| crystal | space group | case | functional | remark | result |
|---|---|---|---|---|---|
| nitrogen at a Σ5 coincidence-site-lattice symmetric tilt boundary in fcc Rh, (210) plane and [001] tilt axis | - | interstitial segregant, 6.19 atoms/nm² of boundary | DFT-r2SCAN | - | shortest nitrogen-rhodium distance 1.94 angstrom; Bader charge on the nitrogen solute -0.89 e; grain boundary expansion relative to the clean boundary, measured along the boundary normal 0.42 angstrom |
| amorphous In-Ga-Zn-O (In:Ga:Zn = 5:1:6) | - | O atom (neighbours Ga at 1.84 Å (which has 4 O), Zn at 1.93 Å (4 O), In at 2.10 Å (3 O); 3.16 Å from the defect) at an O vacancy holding two H (charge +1; as one H on metal and a hydroxyl; the missing O was bonded to 2 In and 1 Ga; nearest metals Ga at 1.9 Å, In at 2.4 Å, In at 2.5 Å, Zn at 3.2 Å and Zn at 3.7 Å) | HSE06 on r2SCAN geometries | not checked against measurements; a learned potential made the glass; this form is never the stable one in HSE06 | one-third of the trace of the ¹⁷O hyperfine tensor -81.0 MHz; oxygen-17 principal hyperfine parameter A of smallest magnitude -71.0 MHz; principal ¹⁷O hyperfine coupling constant of intermediate magnitude -71.0 MHz; ¹⁷O hyperfine coupling A_zz (largest-magnitude principal value) -100 MHz |
| reaction CH3C(CH2)C(C)CH2* + O* → CH2C(C)C(CH2)CH2* + OH* on the Ru(10-15) surface | - | - | optB88-vdW//rev-vdW-DF2 | not checked against measurements | ΔE of reaction with adsorbates at infinite separation 0.40 eV |
| substrate-free ultrathin HfO2 film (polar orthorhombic Pmn21 parent phase, (101) orientation, 6 cation layers) | - | indexing cell: 3.4 × 5.1 × 3.8 Å, surfaces: bare, face naming: by as-cut polarization | one-shot HSE06 on r2SCAN+rVV10 orbitals and geometries | not checked against measurements | E(parent bulk) − E(monoclinic P21/c bulk) 136.2 meV per cation |
| NF3 on hydroxylated α-cristobalite SiO2(101) with 4.9 Q3 silanols per nm² | - | not dissociated, surface concentration 0.61E14 cm-2 | r2SCAN+rVV10 | this method missed its lab check | E_ads (negative for stable adsorption) -0.25 eV |
| the reaction 1/2 [IrCl3]2(g) + 1/2 B2H6(g) → Ir(s) + BCl3(g) + 3/2 H2(g) | - | - | ωB97M(2) with measured sublimation enthalpies | the same calculation in ωB97M-V missed its lab check | enthalpy change of the reaction at 298 K -3.34 eV |
| SiBr3* on Mo(321) | - | - | optB88-vdW//rev-vdW-DF2 | the same calculation in rev-vdW-DF2 missed its lab check; some starts fell apart, so it may be short-lived | E_form (ref. HBr(g), SiH4(g), H2(g)) -4.37 eV |
| TiC | Fm-3m | neutral Ti vacancy, reconstructed, with host C displaced off the lattice sites, removed Ti referred to the pure element | PBEsol on rescaled r2SCAN geometries | not checked against measurements | formation energy 5.8 eV |
| diamond cubic Si | Fd-3m | Zn on Si's site next to interstitial Fe, charge -1, spin 3/2, about C3v symmetry, nucleus: Si with 3 Si at 2.34 to 2.37 Å, 1 Zn at 2.42 Å and 1 Fe at 2.65 Å, 2.65 Å from the atom with the most spin, mean of 3 alike | DFT-HSE06 | the isotropic part lacks core polarization | Fermi-contact hyperfine coupling a for silicon-29 -11.5 MHz; axial component b of the ²⁹Si hyperfine tensor (A∥ = a + 2b) -1.30 MHz |
| V_O defect in the interface region of a-HfO2 on a-InGaZnO4 | - | 0.7 Å deep in the a-InGaZnO4 layer measured from interface 1, bonded to 1 Hf, 1 In and 1 Zn | DFT-HSE06 | one site in one model; one charge is only metastable; the glass itself may hold the carrier; a nearby site is lower; a lower state of another sort isn't counted; a lower structure may be missing; this method missed its lab check; includes rebonding | energy of the vertical +1 → +2 charge transition level measured from the valence band edge of amorphous InGaZnO4 1.28 eV; E(q = +2, geometry of q = +1) − E(q = +2, relaxed geometry) 1.49 eV; mass-weighted distortion ΔQ (+2/+1) 16.4 amu^½ Å |
| amorphous In-Ga-Zn-O (In:Ga:Zn = 2:1:2) | - | In atom (bonded to 5 O; 3.25 Å from the defect) at an O vacancy (charge 0; the missing O was bonded to 3 In; nearest metals In at 1.8 Å, In at 1.9 Å, In at 2.5 Å, In at 3.2 Å and Zn at 3.5 Å) | HSE06 on r2SCAN geometries | such values missed their lab check, which had only other elements; a learned potential made the glass | ¹¹⁵In NQCC (C_Q) 188 MHz |
| a-InGaO (In:Ga = 1:1) | - | O atom (neighbours Ga at 1.92 Å (which has 4 O), Ga at 2.09 Å (5 O), In at 2.25 Å (6 O), In at 2.28 Å (6 O)), defect-free, melt-quenched sample 1, broadened by 1 eV, energy scale aligned to the experimental peak of ZnO | r2SCAN with half a core hole | not checked against measurements; a learned potential made the glass | O K-edge σ_abs at peak 1 of 3 1.09 Mb; cross section at the 2nd of 3 maxima in the O K-edge NEXAFS 1.10 Mb; O K-edge absorption cross section at the 3rd of 3 peaks 1.28 Mb |